Calculated properties

Calculations on the etch step (*O)2SiF2 + HF(g) → (*O)SiF3 + *OH (HF breaking the Si-O back bond, with a neighbouring group of the surface as the proton's relay; once the site has reacted with 1 HF) on amorphous SiO2 with 4.1 OH per nm² (at a site where one Si atom starts bonded to F at 1.57, F at 1.58, O at 1.59, O at 1.61 Å, 1.45 nm² cell) with transition-state theory on HSE06-D3(BJ)//r2SCAN+rVV10 (remark: r2SCAN+rVV10 missed its lab check on barriers; a lower path may exist; one patch of a glass that a learned potential made; one site of one small amorphous model; the surface is metastable, as it has a lower form) yield a log10 of the rate per empty site in s⁻¹ for gas-phase reactant at 1 Torr crossing the barrier at 25 °C of -22.7, a log10 of the rate per empty site in s⁻¹ for gas-phase reactant at 1 Torr crossing the barrier at 250 °C of -11.8, a log10 of the rate per empty site in s⁻¹ for gas-phase reactant at 1 Torr crossing the barrier at 600 °C of -5.9, a lg(k/s⁻¹) at 25 °C, reactant already adsorbed of -22.1, a lg(k/s⁻¹) at 250 °C, reactant already adsorbed of -7.1 and a lg(k/s⁻¹) at 600 °C, reactant already adsorbed of 0.8.

Calculations on the etch step (*Si)2SiF2 + H2O(g) → (*Si)SiF2(OH) + *SiH (H2O breaking the Si-Si back bond; once the site has reacted with 1 HF) on Si(111) covered by 1 ML H (one per top Si atom) (1.15 nm² surface cell) with transition-state theory on rev-vdW-DF2//r2SCAN+rVV10 (remark: r2SCAN+rVV10 missed its lab check on barriers) yield a log10 of the rate per empty site in s⁻¹ for gas-phase reactant at 1 Torr crossing the barrier at 25 °C of -13.0, a log10 of the rate per empty site in s⁻¹ for gas-phase reactant at 1 Torr crossing the barrier at 250 °C of -6.4, a log10 of the rate per empty site in s⁻¹ for gas-phase reactant at 1 Torr crossing the barrier at 600 °C of -2.8, a lg(k/s⁻¹) at 25 °C, reactant already adsorbed of -6.5 and a lg(k/s⁻¹) at 250 °C, reactant already adsorbed of 0.9.